anisotropic Eliashberg theory in PBEsol gives InPb2Tl in P4/mmm, tetragonal a superconducting transition temperature from anisotropic Eliashberg theory of 4.0 K. anisotropic Eliashberg theory in PBEsol gives Cu3Ti2Zr2 in P6/mmm, hexagonal a superconducting transition temperature from anisotropic Eliashberg theory of 8.6 K.